Crystal, Symmetry, Theory, Remark, Magnetic moment [μB/atom]
antiperovskite Co3ZnC, -, r2SCAN, -, 0.00
NH4Fe3(SO4)2(OH)6, C2, r²SCAN+U+rVV10, -, 0.00
orthorhombic thulium cobaltite, -, r²SCAN+U, 4f moments left out, 0.00
Zn2SnS4, I-42m, r2SCAN, -, 0.00
rubidium tungstate (Rb2WO4), C2/m, r2SCAN, -, 0.00
Y4Co4Ga, C2/m, r2SCAN, the magnetic order is undecided, 0.37
MnCu7, Fm-3m, r2SCAN, -, 0.00
La2Ru5B4, Fmmm, r2SCAN, -, 0.00